Computed values

LDA (VWN) predicts that AlHf₄C₃ in P6₃/mmc has a density of states within about 0.4 eV of the Fermi level of 0.222 states/eV per atom. r2SCAN+SOC gives the (110) surface plane of AlLa₂Mg in Fm3̄m (10.8 Å film) a density of states within about 0.2 eV of the Fermi level of 0.797 states/eV per atom. DFT-HSE06 predicts that the (110) surface plane of Al₅NiCoRu₃ in P4mm (6.3 Å film) has a theoretical band gap of 0.00 eV. DFT-PBEsol gives Rh₂CoZrTi₂ in I4mm a formation energy of -0.64 eV per atom. DFT-HSE06 gives the (010) surface plane of AlGaAsSb in Pmm2 (10.5 Å film) a theoretical smallest direct gap of 1.597 eV. DSH gives AlAg₂BS₄ in C2 an onset of strong absorption (10 per μm) of 4.548 eV, a reflectance at 589 nm of 18.83 %, a refractive index at 589 nm of 2.533, an extinction coefficient at 589 nm of 0.000, a refractive index at 193 nm of 2.917 and an extinction coefficient at 193 nm of 1.585. vdW-DF3-opt2 gives the (110) surface plane of Bi₂Ni₂ZrMg in I4̄2d (10.9 Å film) a work function of 4.20 eV. DFT-r2SCAN predicts that As_Pd in PdTa in P4/nmm (1 in 16) has a density of states within about 0.4 eV of the Fermi level of 0.631 states/eV per atom. HSE03 predicts that the (100) surface of HfTiB4 in I-4m2 (6.4 Å film) has a work function of 4.66 eV. r2SCAN+D3(BJ) gives a sheet of CuTeSeCl in P2₁/c (3 layers) a hole mass (harmonic mean over directions) of 0.882 m_e. HSE12 gives Pt_Te (6-fold site) in Te₄O₉ in R3̄ (1 in 8) a theoretical widest gap near the Fermi level of 2.420 eV, a theoretical gap between filled and empty levels of 0.806 eV, a net spin moment of the cell of 2 μB and a largest spin moment on one atom of 0.548 μB. DFT-HSE06 gives SnLaO in P4/nmm a volume of 23.3 Å³ per atom. BEEF-vdW gives the (11-20) surface of Sc4GaGeC2 in P-6m2 (4.9 Å film) a theoretical band gap of 0.00 eV. DFT (LDA) gives a (100) film of In₃Zn₂ (about 11 Å thick, with Ga for the outermost In) (remark: doubtful) a density of states within about 0.2 eV of the Fermi level of 0.464 states/eV per atom. DFT-HSE06 gives the (112̄0) surface plane of VO in R3̄m (6.6 Å film) (remark: doubtful: it includes the strain energy of another functional's geometry) a surface energy of -0.62 J/m². PET-OMat-S (machine-learned potential) predicts that Pt₅Rh₂Fe₂ in Fmmm (remark: without LO-TO splitting) has a highest zone-center phonon frequency of 220 cm⁻¹.